First-principles data

Task: estimate the ωB97M-V/SMD//B3LYP-D4 result for the intermediate in the aqueous cleavage of the Ge-Si bond of GeH2-Si on an edge of a ten-atom cage cut from silicon and capped with H, as on a (100) face, with Si elsewhere (a cluster model of SiGe) by water (3 further explicit waters, in pure water, direct path with no adduct; at this point: with the bond broken and a new group on the center).
Answer: partial charge on the central Ge from IAO population analysis 0.66 e, q_IAO(leaving Si) -0.35 e and Ge-O WBO (newly formed bond) 0.60

Task: estimate the RPBE on r²SCAN geometries result for one impact of a neutral 25 eV Kr atom on Mo(110)-(2×1)-O, 0.5 ML O in threefold hollow sites (incident along the normal, on a line that passes 0.97 Å from Mo 0.1 Å below the top and 1.70 Å from Mo at the top, slab at 0 K, at the moment of the greatest force on the projectile) (remark: not checked against measurements; one trajectory, not a mean).
Answer: P.E. w.r.t. the resting slab and a non-interacting projectile 13.11 eV

Task: estimate the HISS result for a pair made of Na at an interstitial site and a Hf-on-Si substitution in low quartz (silica) (total magnetic moment 0 μB for q = +1 and 1 μB for q = 0) (remark: one charge is never the lowest (negative U); from an extrapolated curve; such values missed their lab check).
Answer: relaxation energy in charge state 0, from the equilibrium geometry of charge state +1 1.85 eV and mean number of phonons emitted (Huang–Rhys factor) on relaxing in charge state 0 from the charge +1 geometry 61

Q: What does harmonic transition-state theory on r²SCAN+rVV10//rev-vdW-DF2 give for decomposition of adsorbed Hf(NH3)Br to adsorbed HfBr and adsorbed NH3 on Hf/N-terminated HfN(100) (remark: the same calculation in rev-vdW-DF2 missed its lab check on barriers)?
A: The lg(k_fwd/s⁻¹) at 200 °C is 3.8, the lg(k_fwd/s⁻¹) at 300 °C is 5.3, the lg(k_fwd/s⁻¹) at 400 °C is 6.4 and the log10 of the reverse rate constant in s⁻¹ at 300 °C, per site at unit coverages is 6.6.

Task: estimate the r2SCAN meta-GGA result for an O atom (bonded to 3 Ga; 3.95 Å from the defect) at interstitial H (charge -1; as a hydroxyl; nearest metals In at 2.5 Å, Ga at 2.6 Å, Ga at 2.6 Å, In at 3.0 Å and Ga at 3.2 Å) in amorphous In-Ga oxide (In:Ga = 1:5) (remark: not checked against measurements; a learned potential made the glass; metals trap two of the electrons, and in HSE06 such forms are almost never as stable as charge +1; without the cell's charged background, about 0.2 eV higher per unit of positive charge; with the core hole its sign may differ).
Answer: ΔE_B(O 1s, initial state) with respect to the pristine-film O average 0.52 eV and O 1s binding energy shift without final-state effects, relative to the same atom in the absence of the defect 0.00 eV

Task: estimate the TASK result for a near-interfacial O_i defect in the SiO2-on-4H-SiC(1-100) structure (0.0 Å into the 4H-SiC from interface 2, bonded to 2 Si at charge +1, bonded to 2 Si at charge -2) (remark: one site in one model; one charge is only metastable; the defect moves or rebonds away from this site; the same calculation in HSE06 missed its lab check).
Answer: Fermi level above the 4H-SiC VBM at which charge states +1 and 0 have equal formation energy -0.20 eV

Q: What does r2SCAN meta-GGA give for an O atom (bonded to 1 In and 2 Zn; to 1 In and 3 Zn without the defect; 2.70 Å from the defect) at interstitial H (charge -1; as H on metal; nearest metals Zn at 1.6 Å, Zn at 1.7 Å, Zn at 2.8 Å, Zn at 2.8 Å and Ga at 3.0 Å) in amorphous In-Ga-Zn oxide (In:Ga:Zn = 2:1:3) (remark: not checked against measurements; a learned potential made the glass; usually not the lowest form at this charge; without the cell's charged background, about 0.2 eV higher per unit of positive charge; with the core hole its sign may differ)?
A: The ΔE_B(O 1s, initial state) with respect to the pristine-film O average is -0.26 eV and the O 1s binding energy shift without final-state effects, relative to the same atom in the absence of the defect is -0.11 eV.

Task: estimate the r²SCAN ΔSCF on r²SCAN+rVV10 geometries result for a C atom (bonded to H and 2 C; one of 4 alike) of intact adsorbed ZrCp(NMe2)3 on bare CoSi2(111), ending in a Si-Co-Si trilayer (coverage 0.91 per nm²) (remark: not checked against measurements; partly dissociated, with a bond stretched by over 18%; the hole is probably overscreened in this small cell; a charge-transfer final state, so the main line may lie higher).
Answer: core-level C 1s binding-energy shift (relative to C bonded to H, 2 C and Zr in gaseous ZrCp(NMe2)3, after adding the adsorbate-free surface's work function) -0.69 eV and final-state (screening) part of the C 1s shift (relative to C bonded to H, 2 C and Zr in gaseous ZrCp(NMe2)3, after adding the adsorbate-free surface's work function) -1.28 eV

Task: estimate the binary-encounter-Bethe (BEB) theory on G0W0 levels//ωB97X-D3(BJ) result for gaseous dmamp (name: 1-dimethylamino-2-methyl-2-propoxyl radical) (remark: not checked against measurements).
Answer: Maxwellian-averaged ionization rate coefficient at an electron temperature of 2 eV 5.2e-16 m³/s, Maxwellian-averaged ionization rate coefficient at an electron temperature of 3 eV 4e-15 m³/s, Maxwellian-averaged ionization rate coefficient at an electron temperature of 5 eV 2.6e-14 m³/s and Maxwellian-averaged ionization rate coefficient at an electron temperature of 10 eV 1.4e-13 m³/s

Q: What does r²SCAN+rVV10 give for h-BN-like ZnO with 8.33% Cd substitution on the cation sublattice, layers constrained to be planar (wz (0001) in-plane lattice, ε_∥ = +2%, 1 SQS, Zn44Cd4O48)?
A: The cell volume normalized per cation site is 22.54 Å^3, the c/a lattice parameter ratio is 1.420 and the average in-plane stress (positive = tensile, negative = compressive) is -11.5 GPa.

Q: What does TASK on r²SCAN geometries give for ZnTe (F-43m) with P on 6.25% of the Te sites (1.1×10²¹ cm⁻³) (periodic array of neutral dopants, at the undoped r2SCAN+rVV10 lattice, no spin-orbit coupling) (remark: the same calculation in HSE06 missed its lab check)?
A: The calculated Δ(E_C − E_V) on doping for the host-like band edges is -0.036 eV.

Task: estimate the DFT (PBEsol) result for a Cr-on-Ga substitution in alpha-gallium oxide (neutral defect with 3 unpaired electrons).
Answer: Cr–O interatomic distance (3 closest O neighbours) 1.96 Å, Cr–O bond-stretching stiffness for each of the 3 O atoms closest to Cr 5.9 eV/Å², Cr–O distance (4th to 6th nearest O atoms) 2.01 Å and Cr–O stretching force constant for the 4th to 6th nearest O atoms 4.5 eV/Å²

Task: estimate the PBEsol ΔSCF on r²SCAN+rVV10 geometries result for a C atom (bonded to 3 H and C; 4.3 Å above the adsorbate-free surface's top heavy atom) of intact adsorbed tBuCOOH on bare TiN(100) (coverage 0.86 per nm²) (remark: not checked against measurements; at best metastable, as a reacted form is lower; the hole is probably overscreened in this small cell; a charge-transfer final state, so the main line may lie higher).
Answer: core-level C 1s binding-energy shift (relative to C bonded to 3 H and C in gaseous tBuCOOH, a mean over 3 such atoms, after adding the adsorbate-free surface's work function) -1.76 eV

Q: What does r²SCAN+rVV10 give for the reaction Si-CH3 + H2S → Si-SH + CH4 of one molecule with one Si-CH3 bond in amorphous porous organosilicate (SiCOH) with a 2:3 molar ratio of methyl groups to silicon (Si27C18O45H54 structural model) (reacting bond Si–C, d = 1.84 Å, one site picked for a low TS, attacked Si: 3 O, 1 C neighbours, leaving C: 3 H, 1 Si neighbours at 111°, 111°, 111° to the bond, molecule not yet present) (remark: the glass is a bond-switching model)?
A: The q_Bader(attacked Si) is 3.16 e and the Bader charge on the leaving C atom is -0.73 e.

Q: What does r²SCAN-D4/SMD//B3LYP-D4 with 12 explicit outer waters give for the aqueous equilibrium [Cd(SO4)(H2O)5] + SO4²⁻ ⇌ [Cd(SO4)2(H2O)4]²⁻ + H2O (ligand, in any protonation state: sulfate) (remark: the same calculation in ωB97M-V/SMD missed its lab check; the method's mean absolute error on like measurements is 2.9 log units)?
A: The base-10 logarithm of the binding constant K at 25 °C is -1.4.

Q: What does detailed balance with unit sticking on optB88-vdW//rev-vdW-DF2 give for Hacac adsorbed on Al-terminated Ni2Al3(10-11) (Hacac: acetylacetone (enol)) (remark: the same calculation in rev-vdW-DF2 missed its lab check on binding energies)?
A: The log10 of the desorption rate constant in s⁻¹ at 200 °C is -11.6, the log10 of the desorption rate constant in s⁻¹ at 300 °C is -6.2 and the log10 of the desorption rate constant in s⁻¹ at 400 °C is -2.4.

Q: What does HSE06 hybrid DFT give for a Ga dangling bond with three N back-bonds plus an added F atom near the interface between Si3N4 and the polar faces of Al0.25Ga0.75N (in Al0.25Ga0.75N, 0.6 Å from the metal-polar Al0.25Ga0.75N(0001)/Si3N4 interface (no. 1)) (remark: one site in one model; the defect moves or rebonds away from this site; the site was built around H, so may be tight; a lower structure may be missing; the passivant also bonds to other atoms; not checked against measurements)?
A: The ΔE_b (positive if bound) with respect to F_i 6.0 Å deep in the Al0.25Ga0.75N, E_F = E_CBM(Al0.25Ga0.75N) is 1.86 eV.

Q: What does r²SCAN-D4/SMD//B3LYP-D4 with no outer waters give for the aqueous conversion of [Pb(H3SiO4)2(H2O)2] (distorted seesaw, singlet, ligand bound by 2 O, protonated at O ×6) to [Pb(H3SiO4)(H4SiO4)(OH)(H2O)] (seesaw, singlet, ligand bound by 1 O and 1 OH, protonated at O ×6 and coordinated O) (balanced by liquid water; ligand, in any protonation state: silicate) (remark: not checked against measurements)?
A: The standard free energy change ΔG° at 25 °C is 4.4 kJ mol⁻¹.

Task: estimate the r2SCAN meta-GGA result for an H atom (neighbours In at 1.84 Å (which has 4 O), In at 2.31 Å (5 O); nearest O at 2.52 and 2.80 Å) at an O vacancy holding two H (charge 0; as two H on metals; the missing O was bonded to 2 In and 1 Ga; nearest metals In at 1.8 Å, In at 2.1 Å, Ga at 2.9 Å, In at 3.2 Å and In at 3.5 Å) in amorphous InGaZnO_x (In/Ga/Zn molar ratio 10/1/1) (remark: such values missed their lab check, which had only other elements; a learned potential made the glass).
Answer: ²H quadrupolar coupling constant (C_Q) 0.037 MHz and EFG tensor asymmetry 0.42

Task: estimate the r²SCAN+rVV10 result for the band of the antisymmetric deformation of CH3 bonded to C (mixed with the scissor of CH2 bonded to C and N; 4 modes per cell) at the reacting site before the step O-SiH2(NEt2)* + H2O → O-SiH2(OH)* + HNEt2 (earlier: SiH2(NEt2)2 binds at O-H and loses NEt2 as HNEt2) on amorphous InGaZnO4 with 6.9 OH per nm² (1.2 nm² cell) (remark: not checked against measurements; one small patch, and a learned potential made the glass).
Answer: infrared intensity per cell for polarization perpendicular to the surface 6.9 km/mol

Q: What does RPBE give for Si substituting for Co at the coincidence interface of B20 CoSi(001) with Ti(0001) (one antisite atom per 1.15 nm², matched at 6:15 surface cells, rotated by 0°, Ti strained by 3.4% and -0.5%) (remark: not checked against measurements; an idealized interface, with no sites tried inside the Ti; the partner has distorted; a lower, rearranged form isn't counted; the interface was relaxed in a higher electronic state)?
A: The energy change on moving the solute from a substitutional site in bulk CoSi to the most stable segregation site is -1.67 eV.

Task: estimate the r2SCAN meta-GGA result for an In atom (bonded to 6 O at 2.13 to 2.25 Å) in non-crystalline In-Zn oxide of metal composition In:Zn = 5:1 (quenched, defect-free, sample ID 5) (remark: such values missed their lab check, which had only other elements; a learned potential made the glass).
Answer: C_Q(¹¹⁵In) -97 MHz and EFG tensor asymmetry 0.57

Q: What does LDA on r²SCAN+rVV10 geometries give for a capacitor at V = 0 (film: wurtzite Al0.67Sc0.33N (0001), both electrodes: TiN (111) with Ti termination) (8 cation planes thick, ordered alloy with zigzag chains of the rarer cation, rock-salt TiN strained to fit the film, abrupt single-domain model, with 1/3 N removed and 1/3 O added for each outermost cation at its top interface, polarized toward the top interface) (remark: not checked against measurements; the electrode is strained by up to 5.6%; includes any change in the interface's reconstruction)?
A: The ΔE relative to the stoichiometric interface, N2 and O2 references at 0 K, uncorrected is -3.13 eV per N replaced.

Q: What does r²SCAN+rVV10 give for a surface O atom (bonded to 3 Zr; 2.6 Å below the adsorbate-free surface's top heavy atom) beside reacted MoO2Cl2 (split into ClMoO2 (on O and Zr) and Cl (on Zr)) on bare monoclinic-phase ZrO2 (001) substrate (coverage = 0.93/nm2) (remark: the surface is metastable, as it has a lower form; other products may be lower)?
A: The smallest bond length d(O–Zr) is 2.06 Å and the max. O-Zr bond distance is 2.30 Å.